1. WMoTe4 [P21/m]: PBE+rVV10L electronic density of states near the Fermi level (within about 0.4 eV) 0.337 states/eV per atom